Calculated properties

LDA predicts that tetragonal CdZn4S4Se (I-4m2) has a formation energy of -0.8 eV per atom. LDA gives PtPdIn (C2/m) (remark: doubtful: it includes the strain energy of another functional's geometry) a formation energy of -0.4 eV per atom. BEEF-vdW predicts that monoclinic WTi3Si3Ge (Pm) (remark: doubtful: it includes the strain energy of another functional's geometry) has a formation energy of -0.3 eV per atom. HSE06 gives BaSrGa2Ge2 (P4mm) a formation energy of -0.4 eV per atom.